Simulation summary

Q: What does r2SCAN meta-GGA give for intermetallic WRu₂Pt (P4/mmm)?
A: The electronic DOS in a window of about ±0.2 eV centered on the Fermi energy is 0.439 states/eV per atom, the Fermi velocity averaged over the Fermi surface is 5.746 10⁵ m/s, the free-carrier plasma energy averaged over all directions is 5.662 eV, the in-plane Drude plasma frequency is 5.832 eV, the bare c-axis plasma frequency ωp,c is 5.308 eV and the orientationally averaged ρλ figure of merit is 10.91 10⁻¹⁶ Ω m².

Task: estimate the r2SCAN meta-GGA result for KIF₂ (P6₃/mmc).
Answer: computed smallest direct gap 2.134 eV

Task: estimate the DFT (PBEsol) result for intermetallic NbMoRuPt (Pmmm).
Answer: lowest zone-center optical phonon frequency (negative if imaginary) 122.1 cm-1, electron-phonon coupling parameter 0.515 and electronic mean free path ℓ at 300 K 7.105 nm

Q: What does DFT (PBEsol) give for Cu₂ZnSiSSe₃ (Cm) (+1.6% biaxial strain parallel to (001))?
A: The atomic volume is 20.1 Å3/atom.